Relaxed structures from a DFT study of these cases:
- an N vacancy with added 2 H near the interface of SiO2 on the polar faces of GaN
- an N vacancy near the interface of SiO2 on the polar faces of GaN

They can include metastable forms and reference structures, such as a clean host or a free molecule. Learned potentials proposed many of the starting structures, and made any amorphous part.

A periodic cell (Ga79H8N74O73Si33, net moment 1 μB), relaxed in r2SCAN:
267
Lattice="11.4786 0 0 -0.4415 11.4701 0 0.483 -0.349 25.1699" pbc="T T T"
N 2.288 8.871 0.429
N 8.448 7.228 0.501
N 4.584 11.134 0.59
N 9.366 4.205 0.69
N 6.237 4.905 0.737
N 3.212 5.756 0.707
N 0.104 6.502 0.706
N 5.4 8.034 0.677
N 1.876 0.486 0.845
N 1 3.494 0.838
N 10.698 9.588 0.816
N 7.709 10.374 0.825
N 10.302 1.214 0.895
N 7.184 1.948 0.886
N 4.099 2.75 0.958
Ga 10.242 7.76 1.24
Ga 4.062 9.371 1.207
Ga 3.711 0.908 1.334
Ga 11.108 4.761 1.347
Ga 8.002 5.457 1.257
Ga 1.868 7.084 1.251
Ga 7.186 8.571 1.314
Ga 1.017 10.114 1.311
Ga 6.747 0.135 1.37
Ga 8.963 2.455 1.426
Ga 2.751 4.022 1.431
Ga 4.986 6.226 1.363
Ga 0.551 1.731 1.49
Ga 5.869 3.211 1.518
Ga 9.44 10.914 1.477
N 8.047 5.522 3.248
N 1.89 7.071 3.232
N 10.241 7.803 3.23
N 4.082 9.342 3.21
N 6.741 0.147 3.332
N 3.673 0.918 3.317
N 11.133 4.747 3.304
N 4.975 6.281 3.306
N 7.177 8.562 3.268
N 1.015 10.097 3.269
N 0.57 1.707 3.409
N 8.937 2.466 3.38
N 5.859 3.218 3.432
N 2.755 4.005 3.365
N 9.401 10.875 3.4
Ga 1.905 0.408 3.944
Ga 3.204 5.799 3.943
Ga 0.113 6.545 3.879
Ga 8.496 7.288 3.921
Ga 5.402 8.074 3.915
Ga 2.34 8.837 3.917
Ga 10.731 9.573 3.922
Ga 4.534 11.105 3.949
Ga 10.274 1.199 4.009
Ga 7.178 1.924 4.004
Ga 4.075 2.706 3.993
Ga 0.985 3.503 3.99
Ga 9.364 4.268 3.954
Ga 6.304 5.024 3.975
Ga 7.621 10.341 3.958
N 0.127 6.541 5.845
N 1.894 0.418 5.894
N 7.163 1.937 5.944
N 4.074 2.721 5.944
N 0.983 3.493 5.923
N 9.361 4.276 5.908
N 6.296 5.029 5.927
N 3.219 5.792 5.892
N 8.502 7.307 5.887
N 5.418 8.07 5.893
N 2.345 8.843 5.88
N 10.741 9.6 5.871
N 7.619 10.345 5.915
N 4.54 11.112 5.918
N 10.27 1.194 5.954
Ga 3.648 0.92 6.542
Ga 0.582 1.696 6.544
Ga 8.928 2.483 6.532
Ga 2.742 4.019 6.542
Ga 11.137 4.768 6.53
Ga 1.887 7.058 6.508
Ga 10.286 7.821 6.48
Ga 1.019 10.115 6.533
Ga 9.396 10.851 6.524
Ga 6.748 0.15 6.572
Ga 5.853 3.242 6.556
Ga 8.046 5.542 6.58
Ga 4.972 6.294 6.574
Ga 7.18 8.569 6.559
Ga 4.104 9.333 6.565
N 1.9 7.058 8.446
N 10.323 7.853 8.413
N 6.762 0.151 8.54
N 3.648 0.929 8.495
N 0.589 1.685 8.498
N 8.907 2.491 8.461
N 5.846 3.254 8.509
N 2.712 4.032 8.479
N 11.126 4.758 8.478
N 4.973 6.288 8.547
N 7.193 8.565 8.54
N 4.121 9.333 8.544
N 1.039 10.137 8.493
N 9.401 10.848 8.473
N 8.027 5.554 8.556
Ga 10.248 1.206 9.001
Ga 7.161 1.967 9.14
Ga 4.043 2.756 9.055
Ga 9.357 4.259 9.133
Ga 0.132 6.553 9.059
Ga 8.596 7.336 9.141
Ga 2.315 8.818 9.117
Ga 10.763 9.616 9.122
Ga 4.537 11.151 9.125
Ga 1.907 0.429 9.196
Ga 0.964 3.481 9.151
Ga 6.264 5.013 9.245
Ga 3.19 5.79 9.179
Ga 5.448 8.042 9.209
Ga 7.664 10.338 9.185
N 10.193 1.224 10.884
N 3.964 2.781 10.937
N 0.104 6.566 10.956
N 7.115 1.959 11.098
N 0.88 3.437 11.126
N 9.301 4.259 11.064
N 3.155 5.783 11.104
N 2.31 8.816 11.062
N 10.823 9.643 11.086
N 4.514 11.166 11.119
N 5.386 8.063 11.236
N 7.716 10.305 11.159
N 1.925 0.449 11.262
N 6.163 4.952 11.28
Ga 4.045 9.367 11.467
Ga 0.42 1.607 11.645
Ga 6.778 0.162 11.724
Ga 3.727 1.076 11.74
Ga 8.907 2.443 11.696
Ga 5.682 3.107 11.729
Ga 11.084 4.812 11.655
H 7.795 7.115 11.737
Ga 10.382 7.855 11.666
Ga 9.52 10.938 11.657
Ga 2.663 4.003 11.778
Ga 1.831 7.025 11.816
Ga 7.926 5.35 11.9
Ga 1.084 10.099 11.885
Ga 4.837 6.265 11.969
Ga 7.076 8.642 12.032
H 9.629 7.8 12.995
O 10.941 0.275 13.163
O 4.856 2.058 13.206
H 2.662 3.922 13.298
H 1.661 7.015 13.325
O 11.098 5.241 13.403
O 6.644 -0.068 13.481
O 9.01 2.018 13.46
O 8.405 5.212 13.592
O 1.479 9.774 13.623
O 4.774 6.304 13.795
O 7.212 8.965 13.794
Si 9.854 0.9 14.266
Si 9.823 5.318 14.359
Si 7.018 10.43 14.469
Si 4.93 2.452 14.812
O 8.485 11.119 14.757
O 6.105 3.593 14.882
O 3.206 8.088 14.875
Si 2.387 9.486 14.913
O 3.528 10.653 14.937
Si 3.915 6.652 15.128
O 3.472 2.975 15.267
O 9.784 6.682 15.271
O 9.906 4.096 15.395
O 2.748 5.518 15.35
O 10.66 1.564 15.498
O 5.33 1.234 15.781
O 0.927 3.496 15.807
O 6.07 10.338 15.788
Si 2.45 4.037 15.943
O 7.463 5.737 16.032
Si 4.662 11.114 16.006
Si 10.877 3.055 16.118
Si 6.831 4.229 16.2
O 1.535 9.521 16.273
Si 8.647 6.823 16.408
O 4.797 6.749 16.527
O 8.285 8.409 16.609
O 7.857 3.149 16.824
O 10.521 9.848 16.867
O 5.638 4.408 17.289
O 2.709 4.072 17.514
Si 0.518 9.568 17.502
Si 9.045 9.561 17.479
O 4.104 10.801 17.488
O 10.353 3.05 17.67
O 8.12 10.878 17.698
Si 5.301 5.9 17.843
O 9.185 6.367 17.871
Si 8.786 3.061 18.161
O 0.552 8.156 18.319
O 0.952 10.781 18.508
O 6.647 6.384 18.659
Si 2.784 4.839 18.913
O 4.104 5.79 18.924
Si 4.815 -0.226 19.024
Si 7.969 0.178 19.019
O 8.469 1.706 18.964
O 9.386 9.089 19
O 6.381 0.11 19.118
O 8.366 4.292 19.143
O 1.483 5.769 19.144
Si 8.172 5.905 19.055
O 4.003 1.15 19.31
Si 1.003 7.247 19.586
Si 1.172 -0.172 20.038
O 2.888 3.637 19.967
O 3.952 10.013 20.007
O 1.644 1.357 20.297
Si 3.113 2.081 20.302
O 2.269 7.967 20.285
Si 9.436 10.021 20.335
O 8.097 10.914 20.356
O 10.65 11.089 20.391
O 8.614 6.58 20.451
O 11.25 7.033 20.639
Si 2.819 9.332 20.953
O 1.594 10.385 21.052
Si 9.797 7.303 21.288
O 9.567 8.898 21.472
O 3.93 2.195 21.69
O 5.347 0.046 22.313
O 3.229 8.942 22.483
Si 4.827 1.477 22.804
O 9.666 6.726 22.825
O 5.736 8.966 23.39
O 4.911 4.473 23.498
O 11.066 4.58 23.535
O 2.32 5.059 23.549
O 1.099 7.661 23.507
O 6.041 2.241 23.572
O 9.765 2.233 23.608
O 8.354 4.416 23.62
O 6.974 6.573 23.647
O 1.119 1.21 23.723
O 7.783 -0.237 23.787
O 4.277 6.917 23.788
O 8.334 8.647 23.8
Si 2.265 8.715 23.784
Ga 5.597 10.705 23.759
O 9.911 10.667 23.81
Ga 0.749 5.907 23.912
Si 8.529 7.061 23.927
O 1.613 10.213 23.875
O 3.704 1.02 23.954
Si 9.782 3.773 24.034
Ga 6.596 4.011 23.955
Ga 10.853 0.907 24.09
Si 3.771 5.393 24.078
Si 5.733 7.568 24.074
Si 8.443 10.18 24.222
Si 2.302 0.29 24.255
H 7.637 1.57 25.03
H 1.495 3.092 24.984
H 11.128 9.361 24.969
H 4.664 2.43 25.113

A periodic cell (Ga79H8N74O73Si33, charge -2, net moment 1 μB), relaxed in r2SCAN:
267
Lattice="11.4786 0 0 -0.4415 11.4701 0 0.483 -0.349 25.1699" pbc="T T T"
N 2.298 8.887 0.412
N 8.46 7.245 0.485
N 4.598 11.152 0.576
N 9.379 4.219 0.67
N 6.251 4.92 0.717
N 3.226 5.769 0.69
N 0.116 6.514 0.692
N 5.413 8.051 0.66
N 1.889 0.504 0.833
N 1.014 3.509 0.824
N 10.71 9.607 0.799
N 7.722 10.393 0.804
N 10.315 1.23 0.879
N 7.199 1.964 0.87
N 4.117 2.765 0.944
Ga 1.881 7.096 1.245
Ga 10.257 7.777 1.237
Ga 4.076 9.387 1.204
Ga 3.725 0.925 1.336
Ga 11.12 4.773 1.346
Ga 8.017 5.472 1.254
Ga 7.2 8.589 1.311
Ga 1.028 10.131 1.31
Ga 6.762 0.153 1.37
Ga 8.977 2.472 1.425
Ga 2.767 4.035 1.426
Ga 5.002 6.241 1.357
Ga 0.563 1.747 1.488
Ga 5.887 3.228 1.514
Ga 9.451 10.93 1.472
N 8.066 5.537 3.23
N 1.91 7.086 3.209
N 10.259 7.82 3.211
N 7.197 8.579 3.249
N 4.103 9.358 3.191
N 6.761 0.164 3.318
N 3.692 0.934 3.303
N 11.148 4.759 3.291
N 4.998 6.295 3.288
N 1.034 10.114 3.253
N 0.587 1.722 3.397
N 8.955 2.483 3.366
N 5.882 3.235 3.419
N 2.774 4.019 3.351
N 9.417 10.894 3.384
Ga 1.924 0.425 3.947
Ga 3.227 5.816 3.939
Ga 0.133 6.561 3.875
Ga 8.514 7.304 3.922
Ga 5.426 8.088 3.918
Ga 2.36 8.851 3.911
Ga 10.747 9.592 3.922
Ga 4.556 11.12 3.95
Ga 10.291 1.215 4.015
Ga 7.2 1.94 4.012
Ga 4.099 2.722 3.994
Ga 1.004 3.518 3.992
Ga 9.378 4.285 3.963
Ga 6.328 5.041 3.985
Ga 7.64 10.355 3.965
N 0.154 6.556 5.817
N 1.917 0.437 5.882
N 10.292 1.215 5.946
N 7.192 1.952 5.939
N 4.105 2.736 5.93
N 1.007 3.507 5.914
N 9.377 4.293 5.902
N 6.327 5.047 5.921
N 3.247 5.811 5.871
N 8.526 7.322 5.862
N 5.449 8.085 5.872
N 2.371 8.858 5.852
N 10.762 9.625 5.85
N 7.643 10.358 5.903
N 4.566 11.127 5.897
Ga 3.677 0.931 6.545
Ga 2.774 4.039 6.533
Ga 11.154 4.791 6.525
Ga 1.912 7.077 6.509
Ga 10.308 7.838 6.482
Ga 1.046 10.123 6.531
Ga 9.415 10.869 6.534
Ga 6.772 0.161 6.586
Ga 0.602 1.709 6.556
Ga 8.953 2.502 6.556
Ga 5.885 3.262 6.57
Ga 8.074 5.576 6.62
Ga 5.002 6.314 6.584
Ga 7.214 8.577 6.59
Ga 4.133 9.344 6.565
N 1.937 7.075 8.427
N 10.36 7.871 8.368
N 6.787 0.164 8.53
N 3.68 0.938 8.479
N 0.611 1.702 8.506
N 8.938 2.505 8.479
N 5.879 3.27 8.51
N 2.753 4.05 8.453
N 11.14 4.779 8.453
N 5.006 6.305 8.534
N 7.231 8.571 8.53
N 4.152 9.341 8.502
N 1.078 10.146 8.467
N 9.421 10.874 8.467
N 8.061 5.592 8.568
Ga 10.265 1.212 9.043
Ga 4.074 2.764 9.05
Ga 0.159 6.583 9.048
Ga 0.996 3.53 9.107
Ga 2.372 8.835 9.149
Ga 10.794 9.624 9.103
Ga 1.946 0.421 9.178
Ga 7.186 1.971 9.161
Ga 9.369 4.291 9.158
Ga 3.227 5.816 9.173
Ga 5.477 8.074 9.238
Ga 7.681 10.334 9.195
Ga 4.561 11.13 9.154
Ga 6.303 5.043 9.26
Ga 8.661 7.385 9.333
N 10.243 1.229 10.948
N 3.977 2.781 10.925
N 0.116 6.579 10.937
N 2.343 8.829 11.05
N 10.82 9.646 11.031
N 7.153 1.964 11.112
N 0.923 3.506 11.065
N 9.312 4.274 11.085
N 3.178 5.806 11.087
N 4.539 11.168 11.087
N 1.941 0.44 11.248
N 5.42 8.06 11.198
N 7.714 10.314 11.156
N 6.172 4.945 11.285
Ga 10.14 7.814 11.421
Ga 0.517 1.689 11.463
Ga 11.1 4.859 11.639
Ga 6.772 0.152 11.719
Ga 3.76 1.051 11.7
Ga 5.701 3.106 11.712
Ga 9.525 10.896 11.691
Ga 8.937 2.457 11.754
Ga 2.702 4.041 11.753
Ga 1.818 7.066 11.785
Ga 4.858 6.309 11.947
Ga 4.054 9.37 11.856
Ga 1.058 10.041 11.855
Ga 7.923 5.37 11.968
Ga 7.072 8.632 12.039
H 7.642 7.008 12.182
H 9.708 7.773 12.906
O 4.852 2.057 13.193
O 10.721 -0.034 13.304
H 2.66 3.922 13.272
H 1.707 6.953 13.299
O 11.111 5.12 13.425
O 6.639 -0.011 13.493
O 9.019 1.975 13.504
O 8.419 4.956 13.636
O 1.375 9.71 13.621
O 4.727 6.319 13.797
O 7.242 9.032 13.794
Si 9.772 0.805 14.331
Si 9.829 5.218 14.367
Si 6.942 10.454 14.498
Si 4.918 2.418 14.793
O 6.088 3.558 14.898
Si 2.299 9.459 14.895
O 3.138 8.072 14.987
O 3.38 10.682 14.972
O 8.308 11.196 15.01
Si 3.872 6.639 15.131
O 9.732 6.63 15.219
O 3.465 2.946 15.259
O 2.719 5.484 15.368
O 10.667 1.505 15.502
O 9.956 4.093 15.508
O 5.291 1.202 15.781
O 5.922 10.257 15.759
O 0.945 3.412 15.871
Si 2.451 3.996 15.947
O 7.427 5.704 16.037
Si 4.56 11.091 15.996
Si 10.889 2.973 16.149
Si 6.822 4.187 16.202
O 1.434 9.511 16.261
Si 8.624 6.785 16.372
O 4.768 6.692 16.542
O 8.247 8.366 16.596
O 7.859 3.112 16.826
O 10.438 9.875 16.904
O 5.647 4.358 17.318
O 2.749 4.033 17.52
Si 8.958 9.538 17.473
Si 0.449 9.584 17.496
O 4.04 10.8 17.502
O 10.351 2.937 17.708
O 7.994 10.819 17.735
Si 5.292 5.852 17.846
O 9.173 6.339 17.843
Si 8.779 3.008 18.163
O 0.491 8.182 18.343
O 0.907 10.797 18.5
O 6.639 6.346 18.667
Si 2.768 4.821 18.903
Si 4.745 -0.21 19.022
Si 7.893 0.151 19.048
O 8.418 1.67 18.986
O 4.109 5.74 18.955
Si 8.172 5.871 19.032
O 9.299 9.054 18.997
O 8.38 4.26 19.136
O 1.471 5.776 19.078
O 6.305 0.125 19.171
O 3.932 1.17 19.291
Si 0.983 7.238 19.562
Si 1.112 -0.194 20.036
O 2.785 3.632 19.987
O 3.875 10.04 20.017
Si 3.057 2.08 20.311
O 2.262 7.935 20.266
Si 9.379 9.995 20.32
O 1.606 1.319 20.351
O 8.621 6.545 20.433
O 8.032 10.878 20.381
O 10.579 11.083 20.355
O 11.251 6.996 20.635
Si 2.763 9.314 20.943
O 1.492 10.313 21.041
Si 9.794 7.279 21.271
O 9.569 8.874 21.452
O 3.925 2.202 21.669
O 5.342 0.054 22.309
O 3.208 8.936 22.465
Si 4.827 1.491 22.787
O 9.663 6.724 22.815
O 5.737 8.983 23.372
O 6.048 2.257 23.539
O 4.919 4.487 23.48
O 11.074 4.595 23.512
O 2.331 5.085 23.529
O 1.088 7.681 23.506
O 9.785 2.248 23.582
O 8.361 4.415 23.595
O 6.984 6.592 23.632
O 1.129 1.224 23.707
O 7.792 -0.224 23.76
O 4.291 6.93 23.771
Si 2.262 8.729 23.783
O 8.345 8.665 23.778
Ga 5.604 10.722 23.757
O 9.918 10.686 23.784
O 3.706 1.05 23.941
Ga 6.604 4.023 23.948
Ga 0.755 5.92 23.909
Si 8.537 7.081 23.92
O 1.629 10.235 23.859
Si 9.792 3.786 24.02
Ga 10.864 0.923 24.084
Si 3.782 5.408 24.067
Si 5.743 7.586 24.064
Si 2.312 0.31 24.25
Si 8.453 10.199 24.207
H 7.655 1.585 25.014
H 1.508 3.105 24.971
H 11.141 9.377 24.952
H 4.68 2.443 25.099

A periodic cell (Ga79H8N74O73Si33, charge -3), relaxed in r2SCAN:
267
Lattice="11.4786 0 0 -0.4415 11.4701 0 0.483 -0.349 25.1699" pbc="T T T"
N 2.293 8.892 0.396
N 8.457 7.251 0.474
N 5.41 8.058 0.644
N 4.595 11.157 0.56
N 9.377 4.225 0.653
N 6.25 4.925 0.701
N 3.224 5.774 0.673
N 0.113 6.518 0.678
N 1.886 0.51 0.818
N 1.012 3.514 0.81
N 10.708 9.613 0.784
N 7.72 10.4 0.788
N 10.313 1.236 0.865
N 7.198 1.97 0.854
N 4.114 2.77 0.928
Ga 8.015 5.478 1.247
Ga 1.879 7.101 1.237
Ga 10.255 7.783 1.23
Ga 4.072 9.393 1.196
Ga 3.723 0.93 1.329
Ga 11.118 4.778 1.339
Ga 5 6.247 1.347
Ga 7.197 8.596 1.304
Ga 1.026 10.137 1.303
Ga 6.759 0.16 1.362
Ga 8.974 2.479 1.417
Ga 2.764 4.04 1.417
Ga 0.561 1.754 1.48
Ga 5.885 3.233 1.503
Ga 9.45 10.936 1.463
N 8.065 5.542 3.217
N 1.908 7.091 3.195
N 10.258 7.825 3.198
N 7.196 8.585 3.236
N 4.1 9.363 3.176
N 1.032 10.12 3.241
N 6.76 0.171 3.305
N 3.69 0.94 3.29
N 2.771 4.024 3.337
N 11.146 4.765 3.279
N 4.997 6.3 3.274
N 0.585 1.729 3.385
N 8.955 2.489 3.353
N 5.881 3.241 3.404
N 9.417 10.9 3.37
Ga 1.922 0.431 3.942
Ga 3.225 5.821 3.932
Ga 0.131 6.567 3.87
Ga 8.513 7.309 3.916
Ga 5.424 8.094 3.912
Ga 2.358 8.856 3.904
Ga 10.745 9.597 3.916
Ga 4.554 11.125 3.943
Ga 10.289 1.221 4.011
Ga 7.199 1.948 4.005
Ga 4.098 2.728 3.987
Ga 1.002 3.524 3.987
Ga 9.377 4.29 3.959
Ga 6.327 5.046 3.978
Ga 7.639 10.361 3.958
N 0.154 6.561 5.808
N 2.37 8.862 5.84
N 10.761 9.629 5.84
N 1.914 0.442 5.871
N 10.291 1.22 5.937
N 7.192 1.961 5.928
N 4.105 2.742 5.918
N 1.006 3.512 5.906
N 9.377 4.297 5.894
N 6.327 5.052 5.91
N 3.245 5.815 5.86
N 8.527 7.325 5.852
N 5.449 8.089 5.859
N 7.644 10.364 5.889
N 4.565 11.133 5.883
Ga 3.676 0.937 6.54
Ga 2.775 4.044 6.531
Ga 11.153 4.797 6.524
Ga 1.913 7.082 6.506
Ga 10.307 7.843 6.48
Ga 1.046 10.128 6.528
Ga 9.415 10.874 6.533
Ga 6.773 0.167 6.577
Ga 0.601 1.713 6.556
Ga 8.953 2.507 6.555
Ga 5.883 3.268 6.569
Ga 8.073 5.581 6.618
Ga 5.001 6.319 6.579
Ga 7.214 8.582 6.584
Ga 4.132 9.348 6.56
N 2.753 4.052 8.448
N 11.139 4.785 8.449
N 1.939 7.079 8.42
N 10.36 7.876 8.363
N 6.792 0.172 8.513
N 3.678 0.943 8.467
N 0.607 1.708 8.502
N 8.939 2.512 8.476
N 5.878 3.277 8.506
N 5.004 6.309 8.522
N 7.233 8.576 8.517
N 4.154 9.344 8.489
N 1.079 10.148 8.458
N 9.424 10.88 8.462
N 8.06 5.595 8.562
Ga 10.264 1.216 9.046
Ga 0.163 6.591 9.048
Ga 4.073 2.763 9.052
Ga 0.996 3.536 9.104
Ga 10.798 9.628 9.104
Ga 1.946 0.422 9.174
Ga 7.184 1.975 9.159
Ga 9.368 4.298 9.16
Ga 3.229 5.821 9.169
Ga 5.477 8.079 9.244
Ga 2.381 8.841 9.16
Ga 7.679 10.339 9.187
Ga 4.564 11.131 9.153
Ga 6.3 5.053 9.264
Ga 8.658 7.391 9.333
N 3.973 2.78 10.928
N 0.117 6.58 10.935
N 10.242 1.233 10.953
N 2.346 8.831 11.049
N 10.816 9.648 11.03
N 7.16 1.975 11.108
N 0.923 3.512 11.06
N 9.311 4.282 11.088
N 3.18 5.806 11.081
N 7.711 10.322 11.144
N 4.549 11.181 11.066
N 1.935 0.439 11.24
N 5.425 8.054 11.186
N 6.171 4.948 11.287
Ga 10.139 7.815 11.418
Ga 0.52 1.695 11.457
Ga 11.101 4.865 11.637
Ga 6.762 0.157 11.7
Ga 3.762 1.034 11.693
Ga 5.701 3.109 11.708
Ga 2.704 4.045 11.749
Ga 9.518 10.894 11.691
Ga 8.936 2.463 11.756
Ga 1.826 7.08 11.776
Ga 4.857 6.327 11.941
Ga 1.068 10.033 11.851
Ga 7.922 5.386 11.97
Ga 7.044 8.652 12.033
Ga 4.051 9.388 12.013
H 7.657 7.015 12.193
H 9.724 7.761 12.906
O 4.858 2.071 13.196
O 10.69 -0.049 13.318
H 2.646 3.933 13.27
H 1.706 6.932 13.29
O 11.106 5.111 13.429
O 6.685 0.045 13.486
O 9.038 2.003 13.515
O 8.412 4.95 13.642
O 1.324 9.7 13.635
O 4.717 6.317 13.802
O 7.283 9.067 13.781
Si 9.763 0.813 14.338
Si 9.823 5.216 14.365
Si 6.946 10.48 14.486
Si 4.92 2.42 14.79
O 6.088 3.562 14.913
Si 2.279 9.458 14.887
O 3.119 8.073 15.026
O 3.332 10.703 15.01
O 8.295 11.226 15.049
Si 3.865 6.645 15.132
O 9.725 6.633 15.219
O 3.468 2.949 15.266
O 2.713 5.489 15.381
O 10.669 1.51 15.51
O 9.957 4.106 15.525
O 5.902 10.256 15.726
O 5.287 1.204 15.784
O 0.946 3.414 15.879
Si 2.452 3.998 15.947
Si 4.549 11.093 15.989
O 7.423 5.705 16.05
Si 10.889 2.978 16.15
Si 6.822 4.187 16.212
O 1.405 9.503 16.258
Si 8.62 6.788 16.372
O 4.768 6.689 16.546
O 8.234 8.367 16.6
O 7.861 3.112 16.836
O 10.413 9.895 16.917
O 5.653 4.356 17.337
O 2.749 4.03 17.523
Si 8.933 9.546 17.475
Si 0.429 9.592 17.491
O 4.069 10.797 17.512
O 10.356 2.941 17.715
Si 5.291 5.854 17.849
O 9.171 6.347 17.846
O 7.956 10.816 17.75
Si 8.785 3.011 18.169
O 0.466 8.195 18.35
O 0.899 10.806 18.494
O 6.637 6.35 18.676
Si 2.765 4.827 18.9
Si 4.744 -0.196 19.026
O 8.43 1.673 18.996
O 4.107 5.742 18.96
Si 8.172 5.876 19.033
O 9.275 9.058 18.999
Si 7.883 0.161 19.065
O 8.385 4.265 19.141
O 1.469 5.787 19.067
O 6.296 0.164 19.209
O 3.911 1.176 19.277
Si 0.977 7.246 19.555
Si 1.104 -0.187 20.028
O 2.77 3.641 19.989
O 3.872 10.053 20.02
O 1.594 1.327 20.347
Si 3.045 2.087 20.303
O 2.257 7.946 20.254
Si 9.372 9.999 20.32
O 10.571 11.088 20.346
O 8.621 6.551 20.434
O 8.026 10.884 20.394
O 11.253 6.992 20.635
Si 2.757 9.323 20.938
O 1.485 10.321 21.033
Si 9.796 7.282 21.27
O 9.579 8.878 21.448
O 3.924 2.204 21.654
O 5.338 0.056 22.301
O 3.203 8.941 22.456
Si 4.825 1.494 22.775
O 9.664 6.729 22.812
O 5.736 8.986 23.352
O 6.046 2.262 23.52
O 4.916 4.49 23.463
O 11.072 4.6 23.493
O 2.33 5.095 23.51
O 1.083 7.687 23.49
O 9.788 2.254 23.562
O 8.358 4.414 23.574
O 6.984 6.598 23.618
O 7.789 -0.22 23.741
O 1.126 1.229 23.689
O 4.292 6.933 23.754
Si 2.256 8.735 23.776
O 8.344 8.673 23.762
O 1.624 10.243 23.842
Ga 5.601 10.724 23.751
O 9.914 10.695 23.764
O 3.7 1.058 23.925
Ga 6.601 4.028 23.938
Ga 0.753 5.925 23.9
Si 8.536 7.089 23.914
Si 9.79 3.791 24.005
Ga 10.862 0.929 24.076
Si 3.78 5.413 24.054
Si 5.742 7.592 24.051
Si 2.307 0.316 24.239
Si 8.451 10.206 24.195
H 11.14 9.382 24.938
H 7.654 1.59 24.999
H 1.504 3.11 24.957
H 4.675 2.448 25.084
